Simulation summary

## CsHg2InSe4 [I222, No. 23], gold substitutional on mercury, on 1 of 8 sublattice sites
DFT (LDA) results
remark: doubtful: the moment doesn't fit the electron count, so bands are partly filled on this k-mesh
total spin magnetic moment of the cell: 0.795 Bohr magnetons
highest spin moment of any atom: 0.131 Bohr magnetons

## HfPt2Se3Te3 [Cm, No. 8]
r2SCAN+D3(BJ) results
length of lattice vector a: 19.31 Å
lattice parameter b: 3.857 Å
c lattice constant: 6.135 Å